Calculated properties

Task: estimate the r2SCAN result for ScPd5Zn2 (I4/mmm).
Answer: Sc 3d PDOS at E_F (states/eV/Sc atom) 0.53, Pd 4d PDOS at E_F (states/eV/Pd atom) 0.17 and Zn 3d PDOS at E_F (states/eV/Zn atom) 0.012